First-principles data

compound  symmetry  case  method  result
Zn4OSe3  P-43m  -  r²SCAN  incompressibility 78 GPa
Sc₃Cu₂Ga  P-3m1  -  r²SCAN  incompressibility 93 GPa
Ag6In  R-3  (10-10) surface  r²SCAN  electron work function 4.2 eV
CuMg30AlO32  P4/mmm  -  Boltzmann equation in r2SCAN  r2SCAN Boltzmann-transport lattice thermal conductivity anisotropy (highest/lowest direction) at room temperature 1.02; smallest principal value of the lattice thermal conductivity tensor at room temperature from the Boltzmann transport equation with r²SCAN 20.10 W/m-K; r2SCAN Boltzmann-equation mean phonon linewidth relative to frequency at room temperature 0.93 %; Tr(κL)/3 (r2SCAN, T = 300 K) 20.31 W/m-K
LiMg₃Cu₈  R3m  -  r²SCAN  formation enthalpy -0.1 eV atom⁻¹
Cu₂CdO₄  I4₁/amd  -  r2SCAN+U  magnetic moment per atom 0.0 μ_B/atom
TmZn3  Pnma  -  r²SCAN  formation enthalpy -0.4 eV atom⁻¹
zincblende MgS  -  -  r2SCAN+rVV10  maximum acousto-optic figure of merit M2 for longitudinal waves 0.23 10⁻¹⁵ s³/kg; Brillouin figure (n⁷p²/ρv)_max 20.4 10⁻⁹ m² s/kg; orientation-averaged dn/dp 1.61 10⁻³ per GPa; maximum stress-optic constant C 5.80 per TPa